First-principles data

We ran ωB97M-V/C-PCM//B3LYP-D4 on the oxidative reaction of H2O2 with the Ge–H bond of Ge(SiH3)(OH)2–H (a molecular model of SiGe) in aqueous medium (etchant conc. 1 M, single-step oxidation, 3 added explicit H₂O) (remark: this method missed its lab check; probably too high, as this functional overestimates saddles with a long O-O bond) and found that its free energy of activation relative to isolated reactants at 25 °C for germanium–oxygen and hydrogen–oxygen bond formation with germanium–hydrogen and oxygen–oxygen bond cleavage and transfer of 4 H is 159.2 kJ/mol.
When the asymmetric 54.0° grain boundary (-2 -11 8)/(-4 -1 2) (Σ63) in fcc Cu is calculated with r²SCAN, the area-normalized excess volume is 0.23 angstrom and the nearest-neighbor Cu-Cu distance (shortest) is 2.27 angstrom.
When the reaction Si-H* + SiMe3Cl → Si-Cl* + SiHMe3 (ligand's swap with surface hydrogen) on Si(100)-(2×1):H, one H per surface dimer atom (1.18 nm² surface cell) is calculated with r2SCAN+rVV10, the change in zero-point energy on adsorption, before reaction is 0.02 eV and the ΔZPE of reaction (separated reactants → separated products) is 0.00 eV.
We ran PBEsol + Landauer transport on B solute at the bcc W Σ7 (321)[-111] STGB (interstitially segregated, 2.66 solute atoms per square nanometre) (remark: the same calculation in r2SCAN missed its lab check on pure metals' clean boundaries; the solute changed the boundary's structure; may not be converged) and found that its segregation-induced change in GB specific resistance is 0.13 fΩ m², its area-specific resistance is 1.24 fΩ m², its average reflection probability R is 53.0 % and its area-normalised Landauer conductance, G/A is 0.4285 ×10¹⁵ S/m².
When an O atom (bonded to 2 In and 1 Ga at 1.85 to 2.15 Å) in a-InGaZnO (In:Ga:Zn = 10:1:1) (melt-quench model no. 4, without defects) is calculated with r2SCAN with semicore states (remark: such values missed their lab check; a learned potential made the glass), the ¹⁷O C_Q is 4.61 MHz.
When the reaction Ti(N(CH3)2)3(NH2)(Cp)* → Ti(N(CH3)2)2(NH2)(Cp)* + N(CH3)2* on N/Ti-terminated TiN(100) is calculated with harmonic transition-state theory on rev-vdW-DF2 (remark: this method missed its lab check on barriers), the log10 of the rate constant of the forward reaction in s⁻¹ at 200 °C is 10.1, the log10 of the rate constant of the forward reaction in s⁻¹ at 300 °C is 11.1, the log10 of the rate constant of the forward reaction in s⁻¹ at 400 °C is 11.7 and the log10 of the reverse reaction rate per site in s⁻¹ at unit coverages and 300 °C is -1.9.
When gaseous TiF2(OH)⁻ (singlet, anion of: difluoro(hydroxo)titanium) is calculated with ωB97X-D3(BJ), the Ti–F distance (center to ligand) is 1.855 angstrom, the titanium–oxygen distance is 1.899 angstrom, the F–Ti–F valence angle is 122 deg and the F-Ti-O bond angle is 119 deg.
When the gas-phase reaction HfCpCl3 + Si(OH)(NH2)3 → Hf(OSi(NH2)3)Cl3 + CpH (second reactant: a molecular model of a silanol on nitride; surface modeled: silicon nitride) is calculated with transition-state theory with Eckart tunneling on ωB97M-V//ωB97X-D3(BJ) (remark: not checked against measurements; another of the model's groups binds in the highest saddle, which may lie too low), the base-10 logarithm of the limiting high-pressure rate constant k_∞ in cm³ molecule⁻¹ s⁻¹ at 100 °C is -19.7, the base-10 logarithm of the limiting high-pressure rate constant k_∞ in cm³ molecule⁻¹ s⁻¹ at 200 °C is -19.3, the base-10 logarithm of the limiting high-pressure rate constant k_∞ in cm³ molecule⁻¹ s⁻¹ at 300 °C is -19.0 and the base-10 logarithm of the limiting high-pressure rate constant k_∞ in cm³ molecule⁻¹ s⁻¹ at 400 °C is -18.7.
When an individual In atom on the (0001) surface of Ru is calculated with transition-state theory on r2SCAN+rVV10 (remark: this method missed its lab check on barriers; the program warned about an electronic state; only a scale, as the barrier is under 3 kT), the hopping rate per path in the easiest direction at 100 °C is 9.6e+10 s⁻¹, the hopping rate per path in the easiest direction at 250 °C is 2e+11 s⁻¹ and the hopping rate per path in the easiest direction at 400 °C is 3.1e+11 s⁻¹.
We ran scalar-relativistic MP2 on an isolated neutral Fe–Tl atom pair (energies in the center-of-mass system, collision at zero impact parameter, lowest state found) (remark: not checked against measurements; less sure, as one determinant describes the pair poorly) and found that its distance of closest approach at 300 eV is 0.889 angstrom.
When titanium-on-aluminum-site plus aluminum monovacancy pair in Al2Ti [Cmmm] (with b the longer of the a and b axes) is calculated with PBEsol + transition-state theory with r2SCAN vibrations (remark: the same calculation in r2SCAN missed its lab check on diffusion in compounds), the log10 of the defect diffusion coefficient along the c axis in cm²/s at 300 °C is -13.7.
When the vacancy-phosphorus pair (VSi–PSi) in beta-silicon nitride (charge -3, Cs symmetry, local vibrational mode: the 3rd highest of 3 found about its light atoms, mostly of atoms other than the defect's P, in a phonon gap) is calculated with r²SCAN (remark: further local modes may be missing; may lie within the host's longitudinal optical band), the KE(N)/KE(mode) for N at 1.72 Å from defect P (maximum over 3 such atoms) is 0.46, the fraction of the mode's kinetic energy on an N atom 1.72 Å from the defect's P (2nd largest fraction among 3 such atoms) is 0.11, the fractional contribution of the defect's phosphorus atom to the kinetic energy of the mode is 0.07 and the fraction of the mode's kinetic energy on an N atom 1.72 Å from the defect's P (3rd largest fraction among 3 such atoms) is 0.05.
When a Zn atom (bonded to 4 O; 3.19 Å from the defect) at an O vacancy holding one H (charge +1; as H on metal; the missing O was bonded to 1 In and 2 Ga; nearest metals Ga at 2.1 Å, Ga at 2.4 Å, In at 2.7 Å, Zn at 3.2 Å and Zn at 3.2 Å) in a-InGaZnO (In:Ga:Zn = 2:1:2) is calculated with r²SCAN (remark: such values missed their lab check; a learned potential made the glass), the ⁶⁷Zn NMR quadrupolar coupling parameter C_Q is -14.9 MHz and the EFG asymmetry parameter η is 0.76.
When the reaction MoCp(CO)2(NO)(g) + 14/5 CH3OH(g) → Mo(s) + 3/5 CpH(g) + 29/5 HCHO(g) + HCN(g) is calculated with RPBE//rev-vdW-DF2 (remark: this method missed its lab check, putting depositions too far uphill), the reaction energy (electronic) is 4.74 eV, the Gibbs free energy change at 200 °C for gaseous reactants and products each at 1 bar is 1.60 eV, the Gibbs free energy change at 300 °C for gaseous reactants and products each at 1 bar is 1.06 eV and the Gibbs free energy change at 400 °C for gaseous reactants and products each at 1 bar is 0.52 eV.
When Li on Ta's site in TaSi2 [P6222] (rich limits set by the pure elements or spontaneous vacancies, ignoring other compounds) is calculated with PBEsol on r2SCAN geometries (remark: not checked against measurements), the heat of solution of bulk lithium at the Ta-rich limit is 2.13 eV and the heat of solution of bulk lithium at the Si-rich limit is 0.38 eV.
When an O atom (bonded to 4 In; 2.94 Å from the defect) at an O vacancy holding two H (charge 0; as two H on metals; the missing O was bonded to 2 In and 1 Zn; nearest metals In at 2.1 Å, In at 2.1 Å, Zn at 2.2 Å, In at 3.2 Å and Zn at 3.2 Å) in a-InGaZnO (In:Ga:Zn = 5:1:3) is calculated with r²SCAN (remark: such values missed their lab check; a learned potential made the glass), the ¹⁷O C_Q is -2.46 MHz and the EFG asymmetry parameter η is 0.76.
When one Ne atom in HfSiO4 glass (most stable site in a single supercell, center 3.07 Å from the nearest unperturbed host atom, shortest guest–host distance d(Ne–O) = 3.09 Å) is calculated with rev-vdW-DF2 on r2SCAN+rVV10 geometries (remark: not checked against measurements; a learned potential made the glass), the E_sol (vs. free gas, < 0 if bound) is -0.12 eV.
We ran rev-vdW-DF2 on AlBrCl* → AlBr* + Cl* on Al/Sc-terminated Al3Sc(111) (remark: this method puts whole depositions too far uphill) and found that its reaction energy at infinite separation of the adsorbed species is -0.07 eV.
When an O atom (bonded to 2 Ga and 1 Zn; 2.93 Å from the defect) at interstitial H (charge -1; as H on metal; nearest metals Ga at 1.6 Å, Ga at 2.5 Å, Ga at 2.8 Å, Ga at 3.0 Å and Ga at 3.3 Å) in gallium zinc oxide (amorphous, 5 Ga per 1 Zn) is calculated with r²SCAN (remark: such values missed their lab check; a learned potential made the glass; usually not the lowest form at this charge), the ¹⁷O C_Q is 4.11 MHz and the EFG asymmetry parameter η is 0.54.
We ran ωB97X-D3(BJ) on gaseous SiMe(OH)3 (name: trihydroxy(methyl)silane) and found that its zero-point energy E_ZP is 2.186 eV.
We ran rev-vdW-DF2 on AlH(CH3) on Al/Ni-terminated NiAl(110) with 12.8 preadsorbed Al atoms/nm² (surface cell area 0.94 nm²) (remark: an adsorbed state may be short-lived) and found that its d_min(Al_ads-Al_surf) is 2.57 angstrom, its closest H(ads)–Al(surf) contact is 1.73 angstrom, its d_Al–C of the adsorbed species is 1.96 angstrom, its d_C–H of the adsorbed species is 1.10 angstrom and its d_Al–H of the adsorbed species is 1.81 angstrom.
When zinc-blende cuprous bromide is calculated with r2SCAN+rVV10//rev-vdW-DF2 (remark: not checked against measurements), the E_f (from solid Cu and Br₂ gas) is -0.46 eV/atom.
When HCN(ads) → CN(ads) + H(ads) on ε-TaN(10-11) (N termination) is calculated with RPBE//rev-vdW-DF2 (remark: not checked against measurements), the reaction energy at infinite separation of the adsorbed species is -0.06 eV.
We ran RPBE-D3//r2SCAN+rVV10 on atomic S adsorbed on hydroxylated anatase TiO2(001), with 4.7 terminal OH per nm² (at an adsorbate coverage of 0.78 per square nanometre) (remark: not checked against measurements; the real surface's reconstruction is left out) and found that its adsorption energy E_ads (negative = exothermic) is -1.38 eV.